{"formula": "C6H24I2N4O2", "sg": "No. 14", "xc": "r2SCAN+rVV10", "energy above hull (E_hull) [meV per atom]": 77, "cohesive energy of the solid [eV atom⁻¹]": 3.80, "mass density [g cm⁻³]": 2.04, "energy of formation including the spin-orbit interaction [eV atom⁻¹]": -0.379}